First-principles data

When Ag6Au5Zn (C2/m) is calculated with r²SCAN, the ε2 at 3 eV excluding the intraband (Drude) term is 4.5 and the ε2 at 5 eV excluding the intraband (Drude) term is 4.2.